Simulation summary

trigonal Cr₃NbTi₂N₆ [P3m1, No. 156], point defect V_N⁰ (site 6 of 6), 48-atom host supercell by r2SCAN meta-GGA => D(E) averaged from about 0.4 eV below to about 0.4 eV above EF 0.268 states/eV per atom, degree of spin polarisation around EF -17.91 %, total spin magnetic moment of the cell 30.14 μ_B, maximum site-projected spin moment 2.546 μ_B
In8P6AsSb [Amm2], neutral Sb-on-In antisite (next to 1 As, 2 P and 1 Sb), 32-atom cell by HSE06 hybrid DFT => calculated largest gap near EF 0.272 eV, calculated E_gap (HOMO-LUMO) 0.000 eV
xenotime-type ScAsO₄, (110)-oriented surface, d_slab = 7.1 Å by r2SCAN meta-GGA => average nearest-neighbor distance 1.771 Å, slab thickness between the outermost nuclei 6.683 Å, minimum atomic pair distance r_min 1.688 Å
orthorhombic La₂PtPd₂ [Immm, No. 71], (100)-oriented surface, d_slab = 12.4 Å by vdW-DF3-opt2 => vacuum work function 3.51 eV
triclinic Cd₅ZnSe₆ [P1, No. 1] by r2SCAN meta-GGA => unit-cell edge length a 4.270 Å, unit cell dimension b 6.993 Å, lattice parameter c 11.36 Å
Pt5Au [P4/mmm], Ga substituting for Pt (site 3 of 3), 1 in 20 by MS0 (remark: doubtful: it includes the strain energy of another functional's geometry) => energy of substitution -1.93 eV
monoclinic Ru₂PdNiSi₄ [Pm, No. 6] by HSE06 hybrid DFT => calculated band gap 0.00 eV
cubic Hf₃Zn₃N [Fd3̄m, No. 227], point defect Al_Zn (12-fold site), substitution level 1/12 by r2SCAN meta-GGA => D(E) averaged from about 0.4 eV below to about 0.4 eV above EF 0.538 states/eV per atom
tetragonal MgNiSi [P4/nmm, No. 129] by HSEsol => D(E) averaged from about 0.4 eV below to about 0.4 eV above EF 0.370 states/eV per atom
tetragonal AuCl [I4₁/amd, No. 141] by r2SCAN meta-GGA => calculated largest gap near EF 2.151 eV, calculated E_gap (HOMO-LUMO) 2.151 eV
rhombohedral Li₄BaBi₂ [R3̄m, No. 166] by DFT (PBEsol) => softest optical mode frequency at q = 0 (negative if unstable) 45.05 1/cm
monoclinic Nb₆Mo [C2/m, No. 12], (100)-oriented surface, d_slab = 15.3 Å by SOGGA => vacuum work function 3.94 eV
Ti2GaSnGe2 [P1] by MACE-MPA-0 (machine-learned potential) => mean atomic volume 17.1 A^3/atom
orthorhombic UWC₂ [Pnma, No. 62], (001)-oriented surface, d_slab = 5.5 Å by HSE06 hybrid DFT => vacuum work function 5.02 eV
orthorhombic V₃WC₄ [Fmm2, No. 42] by r2SCAN meta-GGA => D(E) averaged from about 0.4 eV below to about 0.4 eV above EF 0.711 states/eV per atom
monoclinic Ga₂AlAs₃ [Cc, No. 9], point defect V_As⁰ (site 2 of 3), 48-atom host supercell by optPBE-vdW => calculated largest gap near EF 0.330 eV, calculated E_gap (HOMO-LUMO) 0.000 eV